DFT results

Q: What does r²SCAN+U give for tetragonal VSiO(PO4)2 (P4/ncc, tetragonal)?
A: The K0 is 36 GPa.